hexagonal Mn$_3$Sn$_2$Ge (P6/mmm); r2SCAN; reflectance at a wavelength of 450 nm: 47 %; reflectance at a wavelength of 550 nm: 54 %; reflectance at a wavelength of 633 nm: 56 %; reflectance at a wavelength of 650 nm: 56 %
rhombohedral Mg$_3$Ag$_4$Al (R-3m); r2SCAN; reflectance at a wavelength of 450 nm: 77 %; reflectance at a wavelength of 550 nm: 65 %; reflectance at a wavelength of 633 nm: 58 %; reflectance at a wavelength of 650 nm: 57 %
tetragonal Mg$_6$RhAg (I4/mmm); r2SCAN; reflectance at a wavelength of 450 nm: 71 %; reflectance at a wavelength of 550 nm: 66 %; reflectance at a wavelength of 633 nm: 66 %; reflectance at a wavelength of 650 nm: 67 %
rhombohedral SrNiRhCu (R3m); r2SCAN; reflectance at a wavelength of 450 nm: 51 %; reflectance at a wavelength of 550 nm: 56 %; reflectance at a wavelength of 633 nm: 55 %; reflectance at a wavelength of 650 nm: 55 %